{"formula": "ZrAu2", "sg": "I4/mmm, no. 139", "xc": "rev-vdW-DF2", "spin moment of Zr [μB]": 0.00}
{"formula": "Zr2Co", "sg": "I4/mcm, no. 140", "xc": "B3LYP", "spin moment of Zr [μB]": 0.00, "spin moment of Co [μB]": 1.45}